{"formula": "CsRbO2", "sg": "Pmmn", "case": "1 + 1 superlattice", "xc": "DFT (PBE)", "hole eff. mass (directional harmonic avg.) [mₑ]": 2.793}
{"formula": "CdHg₂Zn₃S₆", "sg": "Cm", "xc": "DFT (PBEsol)", "hole eff. mass (directional harmonic avg.) [mₑ]": 0.219}
{"formula": "MgZnO2", "sg": "P3m1", "case": "1 + 1 superlattice", "xc": "DFT (PBE)", "remark": "doubtful", "hole eff. mass (directional harmonic avg.) [mₑ]": 0.770}
{"formula": "BNbO4", "sg": "I41/amd", "xc": "DFT (PBEsol)", "hole eff. mass (directional harmonic avg.) [mₑ]": 1.825}
{"formula": "ordered CuIn₀.₅Ga₀.₅O₂", "sg": "P3̄m1", "case": "1/1 superlattice", "xc": "RPBE+D3", "remark": "doubtful", "hole eff. mass (directional harmonic avg.) [mₑ]": 3.076}
{"formula": "ordered Hf₀.₅Ti₀.₅O₂", "sg": "P4̄m2", "xc": "GLLB-SC", "remark": "doubtful", "hole eff. mass (directional harmonic avg.) [mₑ]": 1.861}
{"formula": "ScGaInN₃", "sg": "Pc", "case": "2/2 superlattice", "xc": "AM05", "remark": "doubtful", "hole eff. mass (directional harmonic avg.) [mₑ]": 0.546}
{"formula": "Y4AlInN6", "sg": "Pmmn", "case": "2 + 2 superlattice", "xc": "DFT (PBE)", "hole eff. mass (directional harmonic avg.) [mₑ]": 0.444}
{"formula": "Li2TaNbO6", "sg": "R3", "case": "1 + 1 superlattice", "xc": "GLLB-SC", "hole eff. mass (directional harmonic avg.) [mₑ]": 2.828}
{"formula": "KTlTeCl6", "sg": "F-43m", "case": "1 + 1 superlattice", "xc": "DFT-LDA", "hole eff. mass (directional harmonic avg.) [mₑ]": 2.254}
{"formula": "SiGeN₂O", "sg": "Cm", "case": "2/2 superlattice", "xc": "r2SCAN meta-GGA", "hole eff. mass (directional harmonic avg.) [mₑ]": 2.646}
{"formula": "cubic SrTiO₃", "xc": "PBEsol+U", "remark": "doubtful", "hole eff. mass (directional harmonic avg.) [mₑ]": 1.093}
{"formula": "GaScAs2", "sg": "R3m", "xc": "DFT (PBE)", "hole eff. mass (directional harmonic avg.) [mₑ]": 0.288}
{"formula": "Ca2Mg2As2IBr", "sg": "Pmm2", "case": "1 + 1 superlattice", "xc": "GLLB-SC", "hole eff. mass (directional harmonic avg.) [mₑ]": 1.801}
{"formula": "AlBNAs", "sg": "P3m1", "xc": "DFT (PBE)", "hole eff. mass (directional harmonic avg.) [mₑ]": 0.318, "Voigt–Reuss–Hill shear modulus [GPa]": 102.2, "VRH-averaged elastic modulus E [GPa]": 248.1, "C11 [GPa]": 323.9, "C12 [GPa]": 69.51, "C13 [GPa]": 46.24}
{"formula": "Al2GaP2As", "sg": "Imm2", "xc": "MS2", "hole eff. mass (directional harmonic avg.) [mₑ]": 0.311}
{"formula": "WMoSe2S2", "sg": "P-6m2", "case": "2 + 2 superlattice", "xc": "r2SCAN+rVV10", "hole eff. mass (directional harmonic avg.) [mₑ]": 0.771, "Voigt–Reuss–Hill shear modulus [GPa]": 38.86, "VRH-averaged elastic modulus E [GPa]": 94.31, "C11 [GPa]": 219.4, "C12 [GPa]": 52.00, "C13 [GPa]": 10.54}
{"formula": "ordered In₀.₅Ga₀.₂₅Al₀.₂₅As₀.₅P₀.₅", "sg": "Pmm2", "case": "2/2 superlattice", "xc": "GLLB-SC", "hole eff. mass (directional harmonic avg.) [mₑ]": 0.203}
{"formula": "ordered Sn₀.₅Ge₀.₅S₀.₂₅Se₀.₇₅", "sg": "Pm", "case": "4/4 superlattice", "xc": "GLLB-SC", "hole eff. mass (directional harmonic avg.) [mₑ]": 0.257}
{"formula": "ordered SrZr₀.₅Ti₀.₅O₃", "sg": "P4/mmm", "case": "1/1 superlattice", "xc": "DFT (PBEsol)", "remark": "doubtful", "hole eff. mass (directional harmonic avg.) [mₑ]": 1.352}
{"formula": "HfZrO4", "sg": "Pmma", "case": "2 + 2 superlattice", "xc": "DFT (PBEsol)", "remark": "doubtful", "hole eff. mass (directional harmonic avg.) [mₑ]": 2.165}
{"formula": "ordered Cd₀.₅Mg₀.₂₅Zn₀.₂₅Se₀.₂₅Te₀.₇₅", "sg": "Pm", "case": "1/1 superlattice", "xc": "GLLB-SC", "hole eff. mass (directional harmonic avg.) [mₑ]": 0.287}
{"formula": "chalcopyrite MgGeAs₂", "xc": "DFT (PBE)", "hole eff. mass (directional harmonic avg.) [mₑ]": 0.104}
{"formula": "ordered AlP₀.₇₅As₀.₂₅", "sg": "Amm2", "xc": "mBJ", "hole eff. mass (directional harmonic avg.) [mₑ]": 0.370}